First-principles data

AM05 gives Ga4P2AsSb (space group P3m1) (remark: without LO-TO splitting) a maximum zone-center phonon frequency (no LO-TO splitting) of 356 1/cm.

PBEsol gives NbW2Mo2C5 (space group P3m1) (remark: without LO-TO splitting) a maximum zone-center phonon frequency (no LO-TO splitting) of 730 1/cm.

PET-OMAD-S (machine-learned potential) gives InAl3As4 (space group P3m1) (remark: without LO-TO splitting) a maximum zone-center phonon frequency (no LO-TO splitting) of 363 1/cm.

GFN1-xTB (tight binding) gives W3MoSe8 (space group P-6m2) (+2.4% biaxial strain in (0001), no Poisson relaxation) (remark: doubtful: it relaxed to a cell whose proportions differ from the given one's by over 8%; without LO-TO splitting) a maximum zone-center phonon frequency (no LO-TO splitting) of 299 1/cm.

HSE06 gives AgF2 (argentic fluoride) (space group P2_1/c) (+0.5% (001) biaxial strain) (remark: without LO-TO splitting) a maximum zone-center phonon frequency (no LO-TO splitting) of 475 1/cm.

MACE-MPA-0+D3(BJ) (machine-learned potential) gives Sr2CdI6 (space group P-31m) (at 1.5 GPa) (remark: without LO-TO splitting) a maximum zone-center phonon frequency (no LO-TO splitting) of 142 1/cm.

HSE06 predicts that ScPdCuGe2 (space group I-4m2) (-2.4% (001) biaxial strain) (remark: without LO-TO splitting) has a maximum zone-center phonon frequency (no LO-TO splitting) of 311 1/cm.

PBEsol predicts that Ca4PCl5 (space group C2/m) (+1% uniaxial strain parallel to [100]) (remark: without LO-TO splitting) has a maximum zone-center phonon frequency (no LO-TO splitting) of 292 1/cm.

PBEsol gives Sr2CaSe3 (space group P-3m1) (remark: without LO-TO splitting) a maximum zone-center phonon frequency (no LO-TO splitting) of 229 1/cm.

r2SCAN gives Mg2Zn2STe3 (space group Pmm2) (+3% uniaxial strain parallel to [100]) (remark: without LO-TO splitting) a maximum zone-center phonon frequency (no LO-TO splitting) of 339 1/cm.

HSE06 gives CuCrSe2 (copper chromium diselenide) (space group R3m) (at 5 GPa) (remark: without LO-TO splitting) a maximum zone-center phonon frequency (no LO-TO splitting) of 320 1/cm.

HSE06+D3 gives BiNO2F6 (space group Cmmm) (remark: without LO-TO splitting) a maximum zone-center phonon frequency (no LO-TO splitting) of 2605 1/cm.

HSE06 predicts that La3As2Se (space group Immm) (at the lattice parameters of La3As2S) (remark: without LO-TO splitting) has a maximum zone-center phonon frequency (no LO-TO splitting) of 182 1/cm.

rVV10 gives TlIn3H4Te4 (space group P1) (remark: without LO-TO splitting) a maximum zone-center phonon frequency (no LO-TO splitting) of 4226 1/cm.

PBEsol gives Lu2In2S (space group R-3m) (remark: without LO-TO splitting) a maximum zone-center phonon frequency (no LO-TO splitting) of 321 1/cm.

r2SCAN predicts that CoRh (space group Amm2) (remark: doubtful; without LO-TO splitting) has a maximum zone-center phonon frequency (no LO-TO splitting) of 245 1/cm.

r2SCAN predicts that KTlPb2Cl6 (space group R3) (+3% biaxial strain in (10-10), no Poisson relaxation) (remark: without LO-TO splitting) has a maximum zone-center phonon frequency (no LO-TO splitting) of 225 1/cm.

PBEsol predicts that Sr2RuTlO6 (space group Fm-3m) (remark: not the ground state; without LO-TO splitting) has a maximum zone-center phonon frequency (no LO-TO splitting) of 785 1/cm.

r2SCAN predicts that BaAu2GaGe (space group I-4m2) (-0.75% (110) biaxial strain) (remark: without LO-TO splitting) has a maximum zone-center phonon frequency (no LO-TO splitting) of 170 1/cm.

r2SCAN predicts that Pt4Zn6LiAu (space group I4/mmm) (remark: without LO-TO splitting) has a maximum zone-center phonon frequency (no LO-TO splitting) of 345 1/cm.

PBEsol predicts that TaAu3 (space group P4/nmm) (remark: without LO-TO splitting) has a maximum zone-center phonon frequency (no LO-TO splitting) of 149 1/cm.

r2SCAN predicts that CdGePSb (space group I2_12_12_1) (at the lattice parameters of CdGePAs) (remark: without LO-TO splitting) has a maximum zone-center phonon frequency (no LO-TO splitting) of 391 1/cm.

r2SCAN gives HfZr2Co6Sn3 (space group Immm) (remark: without LO-TO splitting) a maximum zone-center phonon frequency (no LO-TO splitting) of 235 1/cm.

PET-OMat-S (machine-learned potential) gives W2NiAl3 (space group R-3m) (on the lattice of Ta2NiAl3) (remark: without LO-TO splitting) a maximum zone-center phonon frequency (no LO-TO splitting) of 541 1/cm.

Stillinger-Weber (force field) predicts that Hg2Zn2STe3 (space group Pm) (remark: without LO-TO splitting) has a maximum zone-center phonon frequency (no LO-TO splitting) of 393 1/cm.

PET-OMat-S (machine-learned potential) predicts that VW (space group Fd-3m) (+1.5% (111) biaxial strain) (remark: without LO-TO splitting) has a maximum zone-center phonon frequency (no LO-TO splitting) of 277 1/cm.

LDA gives Pt3Al (space group Pm-3m) (-2.25% uniaxial strain parallel to [111]) (remark: without LO-TO splitting) a maximum zone-center phonon frequency (no LO-TO splitting) of 244 1/cm.

MACE-MPA-0 (machine-learned potential) predicts that La3Si2N3O4 (space group I-4m2) (remark: without LO-TO splitting) has a maximum zone-center phonon frequency (no LO-TO splitting) of 902 1/cm.

r2SCAN predicts that Fr2CsK3Cl6 (space group C2/m) (remark: without LO-TO splitting) has a maximum zone-center phonon frequency (no LO-TO splitting) of 145 1/cm.

r2SCAN gives In4GaAsSb4 (space group Imm2) (+1.2% (001) biaxial strain) (remark: without LO-TO splitting) a maximum zone-center phonon frequency (no LO-TO splitting) of 205 1/cm.

PBEsol gives InAl3P2Sb2 (space group R3m) (remark: without LO-TO splitting) a maximum zone-center phonon frequency (no LO-TO splitting) of 423 1/cm.

MACE-MPA-0 (machine-learned potential) predicts that CaAg2 (space group Imma) (+3% biaxial strain in the (010) plane) (remark: without LO-TO splitting) has a maximum zone-center phonon frequency (no LO-TO splitting) of 174 1/cm.